Simulation summary

PBEsol predicts that orthorhombic HfWTiN$_{3}$ (space group Imm2) has a formation energy of -1.3 eV/atom.